Calculated properties

PET-OMat-S (machine-learned potential) run on Ga5As4Sb in #44 finished: lowest zone-centre optic mode frequency (negative when imaginary) = 54.01 cm-1
r²SCAN run on Mo2Pb3Sb in #42 finished: lowest zone-centre optic mode frequency (negative when imaginary) = 47.01 cm-1
r²SCAN run on Ra4AsP3H4 in #160 finished: lowest zone-centre optic mode frequency (negative when imaginary) = 42.79 cm-1
r²SCAN run on Cr2Mn3Al in #123, under an applied pressure of 20 GPa finished: lowest zone-centre optic mode frequency (negative when imaginary) = 162.0 cm-1